First-principles data

pristine tungsten (110) substrate, I atom (in I3Ti; bonded to Ti, and to W of the surface) of reacted TiI4 (split into I3Ti (on W) and I (on W)), coverage 0.88 per nm² by r2SCAN ΔSCF on r2SCAN+rVV10 geometries (remark: not checked against measurements; other products may be lower) -> core-level I 3d5/2 binding-energy shift (relative to I bonded to Ti in gaseous titanium tetraiodide, after adding the adsorbate-free surface's work function) -1.44 eV, initial-state part of the I 3d5/2 shift (relative to I bonded to Ti in gaseous titanium tetraiodide, after adding the adsorbate-free surface's work function) 0.64 eV, final-state (screening) part of the I 3d5/2 shift (relative to I bonded to Ti in gaseous titanium tetraiodide, after adding the adsorbate-free surface's work function) -2.08 eV
hydroxylated (001) face of anatase-phase TiO₂ bearing 4.7 terminal OH groups per square nanometer, I atom (in I3Ti; bonded to Ti; accepting an H bond from O; one of 3 alike) of the adsorbed product of the step O-H* + TiI4 → O-TiI3* + HI, coverage 0.78 per nm² by r2SCAN ΔSCF on r2SCAN+rVV10 geometries (remark: not checked against measurements; the real surface's full reconstruction is left out; the product may have lower forms) -> core-level I 3d5/2 binding-energy shift (relative to I bonded to Ti in gaseous titanium tetraiodide) -1.78 eV, initial-state part of the I 3d5/2 shift (relative to I bonded to Ti in gaseous titanium tetraiodide) -0.85 eV, final-state (screening) part of the I 3d5/2 shift (relative to I bonded to Ti in gaseous titanium tetraiodide) -0.93 eV
amorphous SiO2 with 4.1 OH per nm², I atom (in a molecule with no bond to the surface; bonded to Si; one of 4 alike) of intact adsorbed SiI4, coverage 0.69 per nm² by HSE06 ΔSCF on r2SCAN+rVV10 geometries (remark: not checked against measurements; one small patch, and a learned potential made the glass; the surface is metastable, as it has a lower form) -> EB(I 3d5/2) − EB(I 3d5/2, I bonded to Si in SiI₄ gas) -0.67 eV